Compound, Case, Method, Remark, Initial-state In 1s core-level binding energy shift relative to the In average in the defect-free film [eV], Initial-state indium 1s core-electron binding energy minus that of the same atom without the defect [eV]
a-InGaZnO4 (cooling rate 270 K/ps), "In atom (bonded to 4 O; to 5 O without the defect; 3.07 Å from the defect) at an O vacancy (charge +2; the missing O was bonded to 1 In and 2 Zn; nearest metals Zn at 2.6 Å, Zn at 2.7 Å, In at 3.1 Å, Zn at 3.5 Å and Ga at 3.6 Å)", DFT (r2SCAN), "not checked against measurements; a learned potential made the glass; includes a lasting rearrangement of the glass; without the cell's charged background, about 0.2 eV higher per unit of positive charge; with the core hole its sign may differ", 0.41, 0.55